DFT results

| compound | symmetry | system | method | remark | formation energy [eV] |
|---|---|---|---|---|---|
| ordered Cd0.5Zn0.5S0.75Se0.25 | P3m1, No. 156 | neutral S vacancy (site 2 of 3), 32-atom cell, from the pure elements | GGA-PBEsol | - | 2.51 |
| BiSeCl | Pnma | neutral Se vacancy, 24-atom cell, from the pure elements | revPBE+D3(BJ) | doubtful: it includes the strain energy of another functional's geometry | 1.66 |